DFT results

2H-CuInO2 [P63/mmc]; r2SCAN meta-GGA; density: 6.38 g/cm³
MgIn2S4 [Imma, no. 74]; r2SCAN+rVV10; density: 4.12 g/cm³; energy above competing phases: -15 meV/atom; cohesive energy: 3.83 eV/atom [experiment: MgIn2S4 (spinel, Fd-3m): density = 4.132 g/cm³ (X-ray density)]
HgCl2 [Pnma, no. 62]; r2SCAN+rVV10; density: 5.70 g/cm³; energy above competing phases: -100 meV/atom; cohesive energy: 1.97 eV/atom [experiment: density = 5.6 g/cm³ (orthorhombic, 298 K), cohesive energy = 529 kJ/mol (298 K)]
Cs4Pd7H4 [P-3m1, no. 164]; r2SCAN meta-GGA; density: 6.71 g/cm³; energy above competing phases: 37 meV/atom; cohesive energy: 2.92 eV/atom